First-principles data

With r2SCAN, we obtain for B2 YZn in Pm-3m, No. 221 a density ρ of 5.65 g/cm³, a signed distance to the hull of all other phases (positive above) of -22 meV per atom, an atomization energy per atom of 3.18 eV atom⁻¹ and a DOS at EF of 0.95 per eV per atom.

Calculations on TcAlSi in I4mm, No. 107 with r2SCAN yield a density ρ of 6.34 g/cm³, a signed distance to the hull of all other phases (positive above) of 12 meV per atom and an atomization energy per atom of 5.51 eV atom⁻¹.

In the lab, Tl3GeTe3 (P-1) shows a density of 7.68 g/cm³ (triclinic, calculated from X-ray cell). Calculations on Tl3GeTe3 in P-1, No. 2 with r2SCAN yield a density ρ of 7.13 g/cm³, a signed distance to the hull of all other phases (positive above) of -18 meV per atom and an atomization energy per atom of 2.73 eV atom⁻¹.

Calculations on pyrite-type zinc diselenide with PBEsol yield a density ρ of 6.11 g/cm³ and a signed distance to the hull of all other phases (positive above) of 108 meV per atom.

With r2SCAN, we obtain for ScRh3B in Pm-3m, No. 221 a density ρ of 8.83 g/cm³, a signed distance to the hull of all other phases (positive above) of -30 meV per atom, an atomization energy per atom of 6.09 eV atom⁻¹ and a DOS at EF of 0.62 per eV per atom.

In the lab, CdV2O6 (C2/m) shows a density of 4280 kg/m³. Calculations on cadmium metavanadate (CdV2O6) in Pnma, No. 62 with r2SCAN yield a density ρ of 5.06 g/cm³, a signed distance to the hull of all other phases (positive above) of 49 meV per atom and an atomization energy per atom of 5.30 eV atom⁻¹.

Calculations on ordered Mg0.5Hg0.5Se in Pmn21, No. 31 with r2SCAN yield a density ρ of 5.71 g/cm³, a signed distance to the hull of all other phases (positive above) of 16 meV per atom and an atomization energy per atom of 2.66 eV atom⁻¹.

With r²SCAN+rVV10, we obtain for Sc3Ni2Ir in P4/mmm, No. 123 a density ρ of 7.80 g/cm³, a signed distance to the hull of all other phases (positive above) of 16 meV per atom, an atomization energy per atom of 5.69 eV atom⁻¹ and a DOS at EF of 0.52 per eV per atom.

Calculations on Ni16Ti7MoO32 in P-43m, No. 215 with HSE06 yield a density ρ of 5.37 g/cm³ and a signed distance to the hull of all other phases (positive above) of 13 meV per atom.

Calculations on Ho2AuZn16 in R3m, No. 160 with r2SCAN yield a density ρ of 8.87 g/cm³, a signed distance to the hull of all other phases (positive above) of -4 meV per atom and a DOS at EF of 0.26 per eV per atom.

Calculations on AgHg2AlTe4 in I-42m, No. 121 with r2SCAN yield a density ρ of 6.59 g/cm³, a signed distance to the hull of all other phases (positive above) of 2 meV per atom and an atomization energy per atom of 2.37 eV atom⁻¹.

Calculations on MgGe2Te4 in R-3m, No. 166 (spin-paired calculation) with r²SCAN+rVV10 yield a density ρ of 5.88 g/cm³, an atomization energy per atom of 3.09 eV atom⁻¹ and a DOS at EF of 0.349 per eV per atom.

Calculations on BaNi2Cu3 in Cmcm, No. 63 with r2SCAN yield a density ρ of 7.49 g/cm³, a signed distance to the hull of all other phases (positive above) of 34 meV per atom, an atomization energy per atom of 3.81 eV atom⁻¹ and a DOS at EF of 0.72 per eV per atom.

Calculations on Pb3TeSe2 in P-3m1, No. 164 with vdW-DF3-opt2 yield a density ρ of 8.14 g/cm³ and a signed distance to the hull of all other phases (positive above) of 6 meV per atom.

With r2SCAN, we obtain for Ca4Hg3Sb in I4/mmm, No. 139 a density ρ of 6.76 g/cm³, a signed distance to the hull of all other phases (positive above) of 24 meV per atom, an atomization energy per atom of 2.29 eV atom⁻¹ and a DOS at EF of 0.34 per eV per atom.

In experiments on Ta4FeP (P4/mcc), the density is 14.45 g/cm³ (Nb4CoSi type, X-ray density, X-ray diffraction). Calculations on Ta4FeP in P4/mcc, No. 124 with r2SCAN yield a density ρ of 14.37 g/cm³, a signed distance to the hull of all other phases (positive above) of 148 meV per atom, an atomization energy per atom of 7.02 eV atom⁻¹ and a DOS at EF of 0.46 per eV per atom.

With r2SCAN, we obtain for CuPt5S8 in F-43m, No. 216 a density ρ of 8.63 g/cm³, a signed distance to the hull of all other phases (positive above) of 81 meV per atom, an atomization energy per atom of 4.39 eV atom⁻¹ and a DOS at EF of 0.42 per eV per atom.

Calculations on ScAsTe in P4/nmm, No. 129 with r²SCAN+rVV10 yield a density ρ of 6.22 g/cm³, a signed distance to the hull of all other phases (positive above) of 40 meV per atom, an atomization energy per atom of 4.38 eV atom⁻¹ and a DOS at EF of 0.32 per eV per atom.

In the lab, MgWO4 (P2/c) shows a density of 6.89 g/cm³. With r²SCAN+U, we obtain for wolframite-type magnesium tungsten oxide a density ρ of 6.89 g/cm³ and a signed distance to the hull of all other phases (positive above) of -100 meV per atom.

Calculations on Ta2Te in P4/nmm, No. 129 with r²SCAN+rVV10 yield a density ρ of 12.55 g/cm³, a signed distance to the hull of all other phases (positive above) of -3 meV per atom, an atomization energy per atom of 6.58 eV atom⁻¹ and a DOS at EF of 0.81 per eV per atom.

With r²SCAN+rVV10, we obtain for TiTe4 in P4/mcc, No. 124 a density ρ of 6.34 g/cm³, a signed distance to the hull of all other phases (positive above) of 24 meV per atom, an atomization energy per atom of 3.46 eV atom⁻¹ and a DOS at EF of 0.29 per eV per atom.

With r2SCAN, we obtain for Cu2GeSe4 in I-42m a density ρ of 5.42 g/cm³, a signed distance to the hull of all other phases (positive above) of 67 meV per atom, an atomization energy per atom of 3.33 eV atom⁻¹ and a DOS at EF of 0.80 per eV per atom.

Calculations on RuIr4 in I4/m, No. 87 with r2SCAN yield a density ρ of 20.56 g/cm³, a signed distance to the hull of all other phases (positive above) of 8 meV per atom, an atomization energy per atom of 6.99 eV atom⁻¹ and a DOS at EF of 0.83 per eV per atom.

Calculations on Ca122 (CaFe2As2) in I4/mmm, No. 139 with r2SCAN yield a density ρ of 5.39 g/cm³, a signed distance to the hull of all other phases (positive above) of 7 meV per atom, an atomization energy per atom of 4.01 eV atom⁻¹ and a DOS at EF of 0.11 per eV per atom.